Computed values

We ran ωB97M-V/SMD//B3LYP-D4 with no outer waters on SnCl4²⁻ (aq) (distorted seesaw, singlet) and found that its smallest Wiberg bond order among the Sn–Cl bonds is 0.37 and its largest Sn–Cl Wiberg bond order is 0.62.